Calculated properties

r²SCAN on HSE06 geometries predicts that the vacancy–Y complex (V_O–Y_Hf) in zircon-type HfSiO4 (charge 0, spin 1/2, about Cs symmetry, nucleus: O with 1 Si at 1.62 Å, 1 Hf at 2.11 Å and 1 Y at 2.33 Å, 3.5 Å from the atom with the most spin, mean of 2 alike) (remark: this charge is never the stable one) has a quadrupole coupling eQVzz/h of ¹⁷O of -3.08 MHz and a net spin on the atom (in its Voronoi cell) of 0.019 electrons.

r²SCAN on HSE06 geometries gives the Si–F complex (Si_Ge–F_O) in alpha-quartz GeO2 (charge 0, spin 1/2, about C1 symmetry, nucleus: O with 2 Ge at 1.74 to 1.75 Å, 3.37 Å from the atom with the most spin) (remark: this charge is never the stable one) a quadrupole coupling eQVzz/h of ¹⁷O of -7.42 MHz and a net spin on the atom (in its Voronoi cell) of 0.010 electrons.